Mo-doped Σ7 (321)[-111] symmetric tilt grain boundary in fcc Rh, substituting on the most open Rh site, one solute atom per 0.81 nm² by r²SCAN (remark: this method missed its lab check) → segregation energy from a substitutional site in bulk Rh (negative if bound) 0.06 eV
Ni at the coincidence interface of Rh(111) with Ti-terminated TiN(111), substituting on the most open Rh site, one solute atom per 1.00 nm², matched at 16:13 surface cells, rotated by 13.9°, TiN strained by -0.4% and -0.4% by r²SCAN (remark: not checked against measurements; an idealized interface, with no sites tried inside the TiN) → segregation energy from a substitutional site in bulk Rh (negative if bound) 0.09 eV